DFT results

At the PET-OMat-S (machine-learned potential) level, the (11-20) surface of GaAlO3 in R3c (7.3 Å film) shows a surface energy of 1.52 J/m2.